First-principles data

- RbK2SnBS5 (Cm): r2SCAN+rVV10 average volume per atom 29 Å³/atom
- Tm2V2O7 (Fd-3m): HSE (remark: 4f levels left out) calculated band gap Eg 2.1 eV
- NbOF3 (No. 44): r²SCAN crystal density 4.13 g/cm^3, ΔE vs. competing phases 71 meV per atom, cohesive energy 5.57 eV per atom
- Ba5SrPb2Ti3SnO18 (No. 8): r²SCAN magnetic moment 0.0 Bohr magnetons per atom
- ordered Sn0.5Ge0.5Te0.5S0.5 (No. 160): r²SCAN average volume per atom 27 Å³/atom
- γ-Ge3N4 (Fd-3m): HSE calculated Eg^dir 3.47 eV
- Sc4C2SBr (P-6m2): r²SCAN crystal density 4.05 g/cm^3, ΔE vs. competing phases 9 meV per atom, cohesive energy 5.83 eV per atom, total density of states (TDOS) at EF 0.36 per eV per atom
- ordered Sn0.5Si0.5OF2(001) surface (No. 2): band alignment in G0W0 (on r2SCAN's bands) ionization energy (G0W0) 12.49 eV, one-shot GW electron affinity at the most stable facet 5.49 eV
- Ba4CaLaFe6O16 (No. 47): r2SCAN+U average volume per atom 13 Å³/atom
- YScRh2Te2 (I-42d): r2SCAN+rVV10 modulus of rigidity 52 GPa, modulus of elasticity 136 GPa
- Ge2Si5H2 (Cmcm), (100) surface: r2SCAN+D4 ionization potential (IP) 4.6 eV
- Zr4Ge3Si4P (Amm2): r²SCAN average volume per atom 17 Å³/atom
- Y2MgSiO6 (P21/c), interstitial Cu: the study of a defect (r2SCAN, against HSE06's band edges) defect formation energy at mid-gap under the most favorable growth conditions 5.75 eV, formation energy of interstitial Cu at mid-gap, referenced to elemental Cu 5.75 eV
- CuReO4 (No. 2): r2SCAN+U+rVV10 formation energy per atom -1.5 eV per atom
- PbZn(BO3)2 (No. 14): r²SCAN formation energy per atom -1.9 eV per atom
- Ru8PdPt (R3m): HSE06+D3 formation energy per atom 0.0 eV per atom